Computed values

Task: estimate the optB88-vdW//rev-vdW-DF2 result for the reaction CH3C(CH3)NH* → CH3C(CH3)N* + H* on Si-terminated Mo3Si(110) (remark: the same calculation in rev-vdW-DF2 missed its lab check).
Answer: E_a from the adsorbed reactant 1.20 eV and TS energy vs. gas-phase reactant -0.19 eV